Within transition-state theory on r2SCAN+rVV10 (no better than guessing on published processes), the initial uptake of HfCl4 with no inhibitor on amorphous WO3 surface (4.1 OH nm⁻²) representing the native oxide on W compared with the amorphous SiO2 surface (4.1 OH nm⁻²) (precursor at 10 Pa) (remark: this method missed its lab check on sticking probabilities; first steps on ideal surfaces, not a film's selectivity; one patch of a glass that a learned potential made; the slab has a lower form; this approach missed its lab check on selectivity) is found to have a log10(rate on oxidised W / rate on SiO2) at 150 °C of 0.0, a log10(rate on oxidised W / rate on SiO2) at 250 °C of 0.0 and a log10(rate on oxidised W / rate on SiO2) at 350 °C of 0.0.